According to r²SCAN, orthorhombic TaRhGe (tantalum rhodium germanide) [Pnma] has a density of 12.95 g cm⁻³, an energy above the lowest-energy combination of other phases of 27 meV atom⁻¹, a cohesive energy of 6.35 eV per atom and a density of states at the Fermi level of 0.17 per eV per atom.
According to r²SCAN, tetragonal ZnCo$_3$Fe$_8$O$_{16}$ (zinc cobalt iron oxide) [P$\bar{4}$m2] has a B$_0$ of 179 GPa.
At the RPBE level, the (0 0 1) facet of tetragonal ZrCo$_2$Si$_2$ (zirconium cobalt silicide) [I4/mmm] shows a H adsorption energy (RPBE) of -0.35 eV, a N adsorption energy (RPBE) of -1.35 eV and a RPBE adsorption energy of H relative to that of N of 0.993 eV.
According to band alignment in G0W0 (on r2SCAN's bands), the (1 1 0) facet of tetragonal KAlTe$_2$ (potassium aluminum telluride) [I4/mcm] (remark: about 1.3 eV more on a face of like energy) has a G₀W₀ minimum band-edge margin for overall water splitting at neutral pH on the lowest-energy surface of -0.85 eV.
According to HSE, CuHg2InS4 [Pmn21] has a HSE06 hole complexity factor of 1.0, a smallest principal hole effective mass (HSE06) of 1.08 m_0, a maximum effective mass of holes over all directions with the HSE06 hybrid functional of 1.50 m_0, a smallest HSE06 direct gap between the top two valence bands near the band edge of 0.03 eV, an assured HSE06 complexity factor for holes of 1.0 and an assured hole DOS mass m$_{dh}$ calculated with the HSE06 hybrid functional of 1.29 m_0.
At the r2SCAN+rVV10 level, BaCdPF [P4/nmm] shows a splitting between the top two valence bands at the VBM of 0.00 eV, a minimum energy spacing between the highest and second-highest valence bands near the band edge of 0.00 eV and a splitting between the spin-up and spin-down valence band maxima of 0.00 eV.
According to HSE, orthorhombic Ag$_2$BaSiTe$_4$ [I222] has a computed bandgap of 0.22 eV.
At the DFT-LDA level, Ti4AlC3 [P63/mmc] shows a net magnetic moment μ of 0.00 μ_B/atom.
According to HSE, triclinic Zr$_{15}$IrO$_{32}$ (zirconium iridium oxide) [P1] has a computed bandgap of 1.99 eV.
According to r²SCAN, interstitial S in Al8Ge [I4/mmm] has an effective volume of one added sulfur atom of 32.5 Å3 and a change in the cell's net magnetic moment due to a single sulfur interstitial of 0.00 μB.
At the r²SCAN level, the (010) surface of SrCaMgWO6 [Pc] shows a surface energy γ of 1.20 J m⁻².
According to r²SCAN, rhombohedral Hf$_2$ZrN (hafnium zirconium nitride) [R$\bar{3}$m] has a B$_0$ of 147 GPa.
According to DFT-LDA, the (114) surface of Sc3Ag4Al4 [Immm] has a surface energy γ of 1.40 J m⁻².
At the HSE level, NbVO5 [P4/nmm] shows a computed bandgap of 3.08 eV.
At the GGA-PBEsol level, ScHf4N4 [I4/m] shows a ΔH$_f$ of -1.75 eV per atom.
According to r2SCAN+rVV10, orthorhombic Zr$_2$TiN$_3$ (zirconium titanium nitride) [Immm] has a density of 6.72 g cm⁻³, an energy above the lowest-energy combination of other phases of 65 meV atom⁻¹, a cohesive energy of 7.16 eV per atom and a density of states at the Fermi level of 0.37 per eV per atom.